r²SCAN+D3(BJ) gives C6H3I2NO3 in P-1 a calculated Eg (direct) of 1.957 eV.
r²SCAN gives O3 Pt1 Sr1 in Cmcm a calculated Eg (direct) of 1.341 eV.